Computed values

compound & symmetry & case & method & remark & result \\
\hline
Ba3Fe2AlO9 & P-3m1 & - & PBEsol & - & electronic DOS in a window of about ±0.4 eV centered on the Fermi energy 0.265 states/eV per atom; spin polarisation near the Fermi level 8.93 %; largest single-site spin moment (m_max) 2.636 μ_B \\
SnGe2 & Cm & As substituting for Ge (site 6 of 8), 1 in 24 & HSE03 & - & electronic DOS in a window of about ±0.4 eV centered on the Fermi energy 0.144 states/eV per atom \\
YAl3O6 & C2/c & - & HSE06 & - & cell volume per atom 11 Å^3/atom \\
Ca4MnCoTa2O12 & P-1 & - & EV93 & - & electronic DOS in a window of about ±0.4 eV centered on the Fermi energy 0.193 states/eV per atom; spin polarisation near the Fermi level -32.51 %; largest single-site spin moment (m_max) 2.915 μ_B \\
YPdZn & P31m & Ga_Zn center, 1 of 9 replaced & vdW-DF-cx & - & electronic DOS in a window of about ±0.4 eV centered on the Fermi energy 0.650 states/eV per atom \\
Ca2Pt2Pd2P3 & I-4m2 & (100) surface, 6.1 Å film & PBEsol & - & γ_surf 1.4 J/m² \\
ScSbO4 & P2_1/c & - & SCAN+rVV10 & - & average electron effective mass 0.47 mₑ \\
Hf2TaSe6 & R-3 & - & LDA & - & electronic DOS in a window of about ±0.4 eV centered on the Fermi energy 0.395 states/eV per atom \\
Ba2SrGa & P4/mmm & La_Ba center, 1 of 16 replaced & r²SCAN & - & electronic DOS in a window of about ±0.4 eV centered on the Fermi energy 0.971 states/eV per atom \\
Rb3Ag3SbSe8 & P1 & middle pair & HSE12 & doubtful: it includes the strain energy of another functional's geometry & energy of the pair relative to the two isolated defects 0.227 eV \\
La2AlSi & Pmc2_1 & As_Si center, 1 of 8 replaced & PBEsol & - & electronic DOS in a window of about ±0.4 eV centered on the Fermi energy 0.905 states/eV per atom \\
Y8TeSeS8 & P-1 & - & LDA & - & calculated VBM–CBM gap 0.0 eV \\